First-principles data

r2SCAN+rVV10 gives moschelite (HgI) in I4/mmm an ab-plane hole mass of 0.48 mₑ and a hole effective mass along c of 2.9 mₑ.
r²SCAN gives Rb3NaTiO4 in P2_1/c a hole effective mass along b of 18 mₑ and a mh* (11° from c) of 26 mₑ.
r2SCAN+rVV10 gives C9H6O in P2_12_12_1 a hole effective mass along c of 0.80 mₑ and a hole effective mass along [100] of 1.6 mₑ.
r²SCAN gives O3-NaRhO2 an ab-plane hole mass of 5.0 mₑ and a hole effective mass along c of 17 mₑ.